At the r²SCAN level, an InPd2Mg2(201) slab (space group P4/mbm, #127) shows an adsorption energy of whole CH4 in r2SCAN of -0.07 eV.
At the r²SCAN level, the (101) surface of Hf2Nb3Al2Si2 (space group Pnma) shows an adsorption energy of whole CH4 in r2SCAN of -0.33 eV.
According to r²SCAN, an orthorhombic Zr3N4(100) slab has an adsorption energy of whole CH4 in r2SCAN of -0.20 eV.
At the r²SCAN level, the (001) surface of MgTiVO4 (space group P4122) shows an adsorption energy of whole CH4 in r2SCAN of -0.26 eV.
At the r²SCAN level, an InBi3Te6(11-20) slab (space group R3m, #160) shows an adsorption energy of whole CH4 in r2SCAN of -0.09 eV.
According to r²SCAN, a MgB2C2(100) slab (space group Pbcn, #60) has an adsorption energy of whole CH4 in r2SCAN of -0.27 eV.
According to r²SCAN, an ε-Cu15Si4(111) slab has an adsorption energy of whole CH4 in r2SCAN of -0.15 eV.
According to r²SCAN, a Ti4HfO10(110) slab (space group P-42_1m, #113) has an adsorption energy of whole CH4 in r2SCAN of -0.37 eV.
At the r²SCAN level, a CuRhAs(100) slab (space group Pnma, #62) shows an adsorption energy of whole CH4 in r2SCAN of -0.10 eV.
According to r²SCAN, an Al2RhNiTh(112) slab (space group P4/nmm, #129) has an adsorption energy of whole CH4 in r2SCAN of -0.27 eV.
At the r²SCAN level, a Ga6InNi6Hf(11-20) slab (space group R-3m, #166) shows an adsorption energy of whole CH4 in r2SCAN of -0.31 eV.
At the r²SCAN level, a Sr5Ge2(100) slab (space group C2/c, #15) shows an adsorption energy of whole CH4 in r2SCAN of -0.10 eV.